First-principles data

* YGaBr6 (Fm-3m): LAK cell volume per atom 38.0 Å^3/atom
* Al2PtMo4Nb (No. 6): rVV10 DOS within ~0.2 eV of EF 0.679 states/eV per atom
* ordered Cd0.75Mg0.25S0.5Se0.5 (No. 166): MACE-MPA-0 (machine-learned potential) stiffness matrix element C44 30.05 GPa, Poisson's ratio (Hill) 0.297, longitudinal wave velocity of the polycrystalline aggregate 4.337 km s⁻¹, polycrystalline transverse sound velocity 2.331 km s⁻¹, Debye temperature (elastic) 278.3 K
* AgSeO2F (No. 11), at the lattice parameters of NaSeO2F: HSE06 average distance from each atom to its closest neighbor 1.845 Å, average distance from the Ag site to its 7 nearest neighbors 2.554 Å